1. amorphous 1:2:1 indium-gallium-zinc oxide, In atom (neighbours O at 2.10, 2.17, 2.17, 2.25, 2.28 and 2.38 Å; nearest metal Ga at 3.05 Å; 4.31 Å from the defect) at an O vacancy (charge +1; the missing O was bonded to 1 In and 2 Ga; nearest metals Ga at 1.6 Å, Ga at 2.8 Å, In at 2.8 Å, In at 2.9 Å and Zn at 3.2 Å): HSE06 on r2SCAN geometries (remark: a learned potential made the glass; this form is never the stable one in HSE06) s-like net spin within the atom's PAW radius 0.004 electrons, p-orbital spin population in the atom's PAW sphere 0.000 electrons, n<sub>d</sub>↑ − n<sub>d</sub>↓ in the atom's PAW sphere 0.000 electrons
2. InP in F-43m, in shear on (111) along [-1-12], other stresses relaxed: r2SCAN d(In–P) of the most stretched bond at shear strain γ = 17.5% 2.591 Å, d(In–P) of the most stretched bond at shear strain γ = 21% 2.609 Å, d(In–P) of the most stretched bond at shear strain γ = 24.5% 2.633 Å, d(In–P) of the most stretched bond at shear strain γ = 28% 2.662 Å